{"formula": "Bi2Te4O11", "sg": "C2/c", "xc": "r2SCANh, of the electrons alone, at long wavelengths", "RI": 2.189, "birefringence δ": 0.272, "experimental value": "Bi2Te4O11 (chekhovichite, P21): refractive index = 2.45 (at 589 nm, least principal value)"}